Simulation summary

## Sc₈B₈N₃Cl (space group P3m1)
r2SCAN, for its lowest face results
surface energy: 0.34 J/m²
work function: 4.09 eV

## Ga₉Ba₁₁C₆₀ (space group Amm2)
r2SCAN+rVV10, for its lowest face results
surface energy: 0.24 J/m²
work function: 1.95 eV